[r2SCAN on HSE06 geometries] sapphire (Al2O3), Ag(Al) center, charge 0, spin 1, about C3 symmetry, nucleus: Al with 6 O at 1.85 to 1.97 Å, 2.84 Å from the atom with the most spin, mean of 3 alike: aluminum-27 nuclear quadrupole coupling eQV_zz/h = -1.82 MHz, ∫(ρ↑ − ρ↓) dV over the atom's Voronoi cell = -0.004 electrons
[rev-vdW-DF2] Nb on W's site beside P on S's site in free-standing monolayer 2H-WS2 (remark: a lower bound, as the guest's own compounds aren't counted; not checked against measurements): formation energy when neutral (W-rich, with Nb from bcc Nb and P from black P) = 0.34 eV, formation energy when neutral (S-rich, with Nb from bcc Nb and P from black P) = -0.90 eV
[ωB97M-V//r2SCAN+rVV10] ZrCp(NMe2)3 adsorbed on bare wurtzite ZnO(10-10), molecularly adsorbed at 0.54 per nm² (remark: not checked against measurements; partly dissociated, with a bond stretched by over 18%): binding energy to the surface (negative if bound) = -3.31 eV
[binary-encounter-Bethe (BEB) theory on G0W0 levels//ωB97X-D3(BJ)] gaseous GeH2(OH2), name: aquadihydridogermanium (remark: not checked against measurements): electron energy at the peak of the ionisation cross section = 60 eV